Computed values

1. H at the Ir/β-Si<sub>3</sub>N<sub>4</sub> coincidence phase boundary, (111) plane of Ir against (0001) plane of β-Si<sub>3</sub>N<sub>4</sub>, one solute atom per 1.60 nm², matched at 25:3 surface cells, rotated by 30°, Si3N4 strained by 3.2% and 3.2%: r2SCAN (remark: not checked against measurements; an idealized interface, with no sites tried inside the Si3N4) free-surface segregation energy from an interstitial site in bulk Ir (negative if bound), solute on the Ir fracture surface -1.61 eV
2. N at the coincidence interface of Ir(111) with N-terminated WC-type TaN(0001), one solute atom per 1.02 nm², matched at 16:13 surface cells, rotated by 13.9°, TaN strained by 2.7% and 2.7%: r2SCAN (remark: not checked against measurements; an idealized interface, with no sites tried inside the TaN; the fracture surfaces are metastable) free surface segregation energy, bulk Ir interstitial site → TaN fracture surface (negative when surface-bound) -1.72 eV